Computed values

1. Zr3Ni4Sb2As2 (space group Fmm2), neutral As vacancy, 33-atom cell: r2SCAN+rVV10 largest spin moment on one atom 0.121 μB